DFT results

Sr2InAs2 [Cc], neutral arsenic-on-indium antisite (AsIn), 30-atom supercell / PBEsol / average DOS within approximately ±0.4 eV of the Fermi level 0.239 states/eV per atom
Ca2RhIn8 [P4/mmm], neutral vacant indium site (VIn) (site 2 of 3), 33-atom supercell / HSE06 / average DOS within approximately ±0.4 eV of the Fermi level 0.358 states/eV per atom
Ti5S4 [I4/m], chlorine dopant on a sulfur site (ClS), site fraction 1/12 / HSE06 / average DOS within approximately ±0.4 eV of the Fermi level 0.499 states/eV per atom
Ti3IrRh2 [P4/mmm], niobium dopant on a titanium site (NbTi) (next to 8 Rh and 4 Ti), site fraction 1/12 / HISS / average DOS within approximately ±0.4 eV of the Fermi level 0.579 states/eV per atom
hexagonal MnFeP [P-62m], neutral P vacancy (next to 3 Fe and 6 Mn), 27-atom cell / vdW-DF-C09 / average DOS within approximately ±0.4 eV of the Fermi level 0.625 states/eV per atom / spin polarisation in the vicinity of the Fermi level -24.22 % / total magnetization of the cell 40.52 μ_B / largest atomic spin magnetic moment 2.994 μ_B
PuBr3 [Cmcm] / rVV10 (remark: doubtful) / average DOS within approximately ±0.4 eV of the Fermi level 1.224 states/eV per atom / spin polarisation in the vicinity of the Fermi level 100 %
Zr5Si3 [P-31m], Sb substituting for Si, 1 in 18 / LDA / average DOS within approximately ±0.4 eV of the Fermi level 0.551 states/eV per atom
Cs2MgPbAs2 [P-4m2] / WC / average DOS within approximately ±0.4 eV of the Fermi level 0.208 states/eV per atom
MgCu2Zn4 [I4/mmm], neutral vacant copper site (VCu), 28-atom supercell / HSEsol / average DOS within approximately ±0.4 eV of the Fermi level 0.260 states/eV per atom
Sc5Ti3N8 [R-3m], indium dopant on a scandium site (InSc) (site 1 of 3), x_In = 10% / HISS / average DOS within approximately ±0.4 eV of the Fermi level 0.190 states/eV per atom
SrRh6Ge3Si [P-6m2], neutral native silicon interstitial (Si(i)), 33-atom supercell / HSE06 / average DOS within approximately ±0.4 eV of the Fermi level 0.259 states/eV per atom
La3CuN3 [P4/mmm], neutral hydrogen interstitial defect (H(i)), 28-atom supercell / r2SCAN / average DOS within approximately ±0.4 eV of the Fermi level 0.189 states/eV per atom
VPt12Au3 [P4/mmm], neutral vacant platinum site (Va(Pt)) (site 2 of 5), 32-atom supercell / vdW-DF3-opt1 / average DOS within approximately ±0.4 eV of the Fermi level 1.139 states/eV per atom
Cr3Si-type Mo3Si, cadmium dopant on a molybdenum site (CdMo), site fraction 1/24 / r2SCAN (remark: doubtful: the average over energy may be far from the value at the Fermi level itself, and can even change the other way) / average DOS within approximately ±0.4 eV of the Fermi level 0.492 states/eV per atom
YSi3 [I4/mmm], bismuth dopant on an yttrium site (BiY) (12-fold site), site fraction 1/8 / r²SCAN-L / average DOS within approximately ±0.4 eV of the Fermi level 0.384 states/eV per atom
Ti3Cu4Si2 [P-62m], neutral Ti vacancy, 27-atom cell / HSEsol / average DOS within approximately ±0.4 eV of the Fermi level 0.376 states/eV per atom
V2NbWTe8 [Pmm2] / rVV10 / average DOS within approximately ±0.4 eV of the Fermi level 0.547 states/eV per atom / spin polarisation in the vicinity of the Fermi level -5.80 % / largest atomic spin magnetic moment 1.032 μ_B
CaNi2 [P6_3/mmc] / PBEsol (remark: doubtful: the average over energy may be far from the value at the Fermi level itself, and can even change the other way) / average DOS within approximately ±0.4 eV of the Fermi level 0.922 states/eV per atom
Mg2Sc2Au2AgZn [P-4m2], neutral Au vacancy (site 2 of 2), 32-atom cell / mBEEF / average DOS within approximately ±0.4 eV of the Fermi level 0.523 states/eV per atom
Ti3VMoC5 [Cm] / PBEsol / average DOS within approximately ±0.4 eV of the Fermi level 0.356 states/eV per atom / Voigt–Reuss–Hill shear modulus 215.6 GPa / Young's modulus (Voigt–Reuss–Hill average) 522.1 GPa / maximum phonon frequency at Γ (simulation cell) 676.8 cm⁻¹ / alloy formation enthalpy from the C2/m parent compounds Ti3V2C5 and Ti3Mo2C5 -2.905 meV atom⁻¹ / isotropic Poisson ratio (VRH) 0.211
IrRhNiAl3 [P3m1], Hg substituting for Al (next to 3 Ir, 2 Ni and 3 Rh), 1 in 18 / HSE06 / average DOS within approximately ±0.4 eV of the Fermi level 0.379 states/eV per atom
MoCr2 [P6_3/mmc] / PBEsol / average DOS within approximately ±0.4 eV of the Fermi level 1.331 states/eV per atom
Ti2In [I4/mmm] / mBEEF / average DOS within approximately ±0.4 eV of the Fermi level 0.827 states/eV per atom
hexagonal GaTe [P63/mmc], Zn substituting for Te, 1 in 16 / rVV10 / average DOS within approximately ±0.4 eV of the Fermi level 0.138 states/eV per atom
Mo2Rh5Co [Amm2], neutral nitrogen interstitial defect (N(i)), 32-atom supercell / PBEsol / average DOS within approximately ±0.4 eV of the Fermi level 0.858 states/eV per atom / spin polarisation in the vicinity of the Fermi level 1.02 % / largest atomic spin magnetic moment 0.744 μ_B
Sc3Ru2In3 [P31m] / HSE06 / average DOS within approximately ±0.4 eV of the Fermi level 0.529 states/eV per atom
Fe3PtN [R-3m], phosphorus dopant on a nitrogen site (PN), site fraction 1/7 / OFR2 / average DOS within approximately ±0.4 eV of the Fermi level 0.787 states/eV per atom / spin polarisation in the vicinity of the Fermi level -63.32 % / total magnetization of the cell 57.56 μ_B / largest atomic spin magnetic moment 2.661 μ_B
Co2Cu2Al3 [Cm], neutral aluminum-on-cobalt antisite (AlCo) (13-fold site), 35-atom supercell / HSE06 / average DOS within approximately ±0.4 eV of the Fermi level 0.194 states/eV per atom / spin polarisation in the vicinity of the Fermi level -16.52 % / total magnetization of the cell 13.63 μ_B / largest atomic spin magnetic moment 1.771 μ_B
K2NbSnO6 [Fm-3m], Pb substituting for Sn, 1 in 4 / HSE06 / average DOS within approximately ±0.4 eV of the Fermi level 0.426 states/eV per atom
YbMgSi [Pnma], Cd substituting for Mg, 1 in 8 / mBEEF / average DOS within approximately ±0.4 eV of the Fermi level 0.087 states/eV per atom
Ir2Cu3Al5 [C2/m], palladium dopant on a copper site (PdCu) (10-fold site), site fraction 1/12 / r2SCAN / average DOS within approximately ±0.4 eV of the Fermi level 0.288 states/eV per atom
Ru2CoPtAl4 [Cmmm], neutral Ru-on-Pt antisite, 32-atom cell / HSE06 / average DOS within approximately ±0.4 eV of the Fermi level 0.263 states/eV per atom / spin polarisation in the vicinity of the Fermi level -8.22 % / total magnetization of the cell 3.457 μ_B / largest atomic spin magnetic moment 1.440 μ_B